DFT results

Compound, Symmetry, Case, Functional, Seebeck coefficient at 300 K (doping 1e+18 per cm³) [μV/K], Seebeck coefficient at 300 K (doping 1e+19 per cm³) [μV/K], Seebeck coefficient at 300 K (doping 1e+20 per cm³) [μV/K], Seebeck coefficient at 300 K (doping 1e+21 per cm³) [μV/K]
Ba5In4Te4S7, Imm2, holes, r²SCAN + SOC, 475, 277, 94, 21